| Formula | Symmetry | Case | Method | Remark | Result |
|---|---|---|---|---|---|
| monoclinic hafnium dioxide | P2_1/c | nearest-neighbor Sc_Hf–V_O pair, charge 0, spin 1/2, on the O site with 3 Hf at a mean 2.08 Å, about C1 symmetry, nucleus: O with 3 Hf at 2.05 to 2.11 Å, 2.11 Å from the atom with the most spin | PBEsol on HSE06 geometries | the sign means little, as η is near 1 | quadrupole coupling eQVzz/h of ¹⁷O -1.22 MHz |
| a-In–Ga–Zn–O with cation ratio In:Ga:Zn = 1:3:6 | - | O atom (bonded to 4 Zn; 3.40 Å from the defect) at interstitial H (charge +1; as a hydroxyl; nearest metals Zn at 2.5 Å, Zn at 2.5 Å, Zn at 2.6 Å, Ga at 3.1 Å and In at 3.6 Å) | HSE06 on r2SCAN geometries | such values missed their lab check; a learned potential made the glass; includes a lasting rearrangement of the glass | quadrupole coupling C_Q of ¹⁷O 1.96 MHz |
| β-gallia | - | nearest-neighbor F_O–V_Ga pair, mean bond lengths 1.84 Å to the 4 O neighbours of the Ga site and 1.91 Å to the 3 Ga neighbours of the O site, net magnetization 3 μB at charge +1 and 2 μB at charge 0, metastable configuration of charge 0 | HISS | the spin is unsure; the host also self-traps holes; such barriers missed their lab check, and real ones can be far lower | classical capture barrier from the configuration-coordinate curves (hole capture at charge 0) 0.02 eV; Marcus capture barrier (hole capture at charge 0) 0.01 eV |
| H2* on Si-terminated RhSi(011) (MnP prototype, b < a < c) at a preadsorbed F coverage of 18.9 nm⁻² | - | 1.58 nm² surface supercell | RPBE//rev-vdW-DF2 | the same calculation in rev-vdW-DF2 missed its lab check on clean surfaces; the surface itself rearranges; the layer rearranges into a lower form than its reference; an adsorbed state may be short-lived; the layer has a lower arrangement that the search missed; may include a further rebuilding of the surface | adsorption energy (negative if bound) 0.00 eV; change in adsorption energy from the clean surface (positive if weaker) -0.01 eV |